First-principles data

Sn2NiCo3Y4 in Cm, No. 8 was studied in r2SCAN, where its mean distance from Ni to its 9 nearest neighbours equals 2.773 Å and its mean distance from Co to its 9 nearest neighbours equals 2.771 Å.